{"compound": "Ti5ZnGa2", "space_group": "I4/mmm", "method": "MACE-MPA-0 (machine-learned potential)", "VRH shear modulus G [GPa]": 50.85, "Hill Young's modulus EH [GPa]": 132.9, "elastic stiffness coefficient c11 [GPa]": 149.1, "elastic stiffness coefficient c12 [GPa]": 91.41, "elastic stiffness coefficient c13 [GPa]": 100.6, "elastic stiffness coefficient c33 [GPa]": 149.9}
{"compound": "AuPdCa2", "space_group": "P21/m", "method": "SevenNet-0 (machine-learned potential)", "VRH shear modulus G [GPa]": 14.11, "Hill Young's modulus EH [GPa]": 38.49, "Poisson's ratio (Voigt–Reuss–Hill average)": 0.364, "longitudinal wave speed cL in a polycrystal [km/s]": 3.216, "transverse elastic wave velocity in the polycrystal [km/s]": 1.489, "elastic-constant Debye temperature TD [K]": 170.7}
{"compound": "NdLa3S4F4", "space_group": "I4mm", "method": "SevenNet-0 (machine-learned potential)", "VRH shear modulus G [GPa]": 36.91, "Hill Young's modulus EH [GPa]": 97.20, "Γ-point frequency of the computational cell's topmost phonon branch [cm-1]": 299.1, "energy relative to the composition-weighted average of NdSF and LaSF in their P4/nmm forms [meV/atom]": 1.652, "Poisson's ratio (Voigt–Reuss–Hill average)": 0.317, "longitudinal wave speed cL in a polycrystal [km/s]": 4.965}
{"compound": "InBa3O", "space_group": "Pm-3m", "method": "MACE-MPA-0 (machine-learned potential)", "VRH shear modulus G [GPa]": 18.65, "Hill Young's modulus EH [GPa]": 46.75, "elastic stiffness coefficient c11 [GPa]": 53.19, "elastic stiffness coefficient c12 [GPa]": 20.77, "elastic stiffness coefficient c44 [GPa]": 20.48, "Poisson's ratio (Voigt–Reuss–Hill average)": 0.253}
{"compound": "Pb3Sn2S3TeSe", "space_group": "Cm", "method": "PET-MAD-S 1.6 (machine-learned potential)", "VRH shear modulus G [GPa]": 16.43, "Hill Young's modulus EH [GPa]": 42.17, "Γ-point frequency of the computational cell's topmost phonon branch [cm-1]": 237.7, "energy relative to the composition-weighted average of Pb3Sn2S3Se2 and Pb3Sn2S3Te2 in their R3m forms [meV/atom]": 4.894, "Poisson's ratio (Voigt–Reuss–Hill average)": 0.283, "longitudinal wave speed cL in a polycrystal [km/s]": 2.820}
{"compound": "CrMoV2", "space_group": "Fm-3m", "method": "MACE-MPA-0 (machine-learned potential)", "VRH shear modulus G [GPa]": 67.72, "Hill Young's modulus EH [GPa]": 186.1, "elastic stiffness coefficient c11 [GPa]": 420.8, "elastic stiffness coefficient c12 [GPa]": 159.2, "elastic stiffness coefficient c44 [GPa]": 42.15, "Poisson's ratio (Voigt–Reuss–Hill average)": 0.374}
{"compound": "Pd7MgSb2As2", "space_group": "C2/m", "method": "PET-MAD-S 1.6 (machine-learned potential)", "VRH shear modulus G [GPa]": 30.86, "Hill Young's modulus EH [GPa]": 84.08, "Poisson's ratio (Voigt–Reuss–Hill average)": 0.362, "longitudinal wave speed cL in a polycrystal [km/s]": 4.118, "transverse elastic wave velocity in the polycrystal [km/s]": 1.914, "elastic-constant Debye temperature TD [K]": 240.1}
{"compound": "LaYNiCu", "space_group": "F-43m", "method": "PET-OMat-S (machine-learned potential)", "VRH shear modulus G [GPa]": 22.57, "Hill Young's modulus EH [GPa]": 60.91, "elastic stiffness coefficient c11 [GPa]": 102.6, "elastic stiffness coefficient c12 [GPa]": 49.64, "elastic stiffness coefficient c44 [GPa]": 20.29, "Poisson's ratio (Voigt–Reuss–Hill average)": 0.349}